crystal & symmetry & functional & remark & energy of mixing from Nb2C and Hf2C in the P-3m1 structure [meV/atom] \\
\hline
HfNbC (hafnium niobium carbide) & No. 8 & HSE06 & doubtful: the cell and its end members may not have kept one structure & 29.4 \\